FeUS3 (Cmcm), +1.6% uniaxial strain along [001] by HSE06 hybrid DFT -> magnetic moment per atom 0.40 Bohr magnetons per atom
Al4CoNb2 (Cm), spins alternating (110) planes by r2SCAN meta-GGA -> magnetic moment per atom 0.00 Bohr magnetons per atom
Pt2MnTi (P4/mmm), on the lattice of ZrMnPt2 by WC -> magnetic moment per atom 0.70 Bohr magnetons per atom
LiUFe4As4 (Cmmm) by TASK (remark: doubtful) -> magnetic moment per atom 0.67 Bohr magnetons per atom